Formula; Method; Interface distance d_int [Å]
Ir(001)/TaN(10−11) (ε-TaN type); r2SCAN+rVV10; 1.53
Cd(0001)/scheelite-structured LiYF4(101); r2SCAN+rVV10; 2.56
Co(0001)/rock salt-structured SrO(001); r2SCAN+rVV10; 2.53
Cu(001)/orthorhombic perovskite-structured SrHfO3(001); r2SCAN+rVV10; 1.66
Tl(0001) on HfGeO4(001) (scheelite structure); r2SCAN+rVV10; 2.72
W(110)/B-type pentoxide-structured Ta2O5(110); r2SCAN+rVV10; 1.63
Ta(110)/TiO2(001) (anatase type); r2SCAN+rVV10; 1.17
Rh(111)/wurtzite-structured AlN(10−10); r2SCAN+rVV10; 2.10
Sr(111)/Al2O3(100) (β-gallia type); r2SCAN+rVV10; 2.89
Cu(111)/ilmenite-structured MgTiO3(10−14); r2SCAN+rVV10; 1.65
Ag(111)/ZrO2(100) (polar orthorhombic hafnia type); r2SCAN+rVV10; 2.19
Ru(0001)/ilmenite-structured ZnTiO3(0001); r2SCAN+rVV10; 1.98
CuZn(110)/zircon-structured YVO4(110); r2SCAN+rVV10; 2.03
CuZn(110) on BaF2(111) (fluorite structure); r2SCAN+rVV10; 2.37
Rh(111)/β-NaFeO2-structured MgSiN2(100); r2SCAN+rVV10; 1.80
Nb(110)/CrB-structured NbB(010); r2SCAN+rVV10; 2.28